Crystal & Space group & Functional & Volume [Å³ per atom] \\
\hline
Cu$_{4}$Mg$_{2}$V$_{6}$O$_{21}$ (copper magnesium vanadium oxide) & P1 & r2SCAN+U & 13.4 \\
Zr-Ir-Pt-Al compound Zr$_{3}$Ir$_{2}$PtAl$_{3}$ & P$\bar{6}$2m & r2SCAN meta-GGA & 17.5 \\
Cs$_{4}$Ca$_{3}$H$_{10}$ (cesium calcium hydride) & I4/mmm & r2SCAN meta-GGA & 21.1 \\
Cs$_{2}$SrMgI$_{6}$ (cesium strontium magnesium iodide) & Fm$\bar{3}$m & r2SCAN+rVV10 & 44.7 \\
CrRh2Pd & P4/mmm & r2SCAN meta-GGA & 13.8 \\
AlPaTiO$_{6}$ (aluminum protactinium titanium oxide) & P$\bar{3}$1c & r2SCAN meta-GGA & 11.3 \\
Rh$_{5}$Cu$_{2}$GaB$_{2}$ (rhodium copper gallium boride) & P4/mbm & r2SCAN meta-GGA & 12.1 \\
TiNb3Ga2C2 & P3m1 & r2SCAN meta-GGA & 14.2 \\
Ni-Pt compound NiPt$_{2}$ & P2$_{1}$/c & r2SCAN meta-GGA & 14.0 \\
K$_{5}$AuSb$_{2}$ (potassium gold antimonide) & R$\bar{3}$m & r2SCAN+rVV10 & 35.8 \\
Mg2IrZn2 & C2/c & r2SCAN meta-GGA & 15.5 \\
C10H12Br4CuN2 & C2/c & r2SCAN+rVV10 & 12.9 \\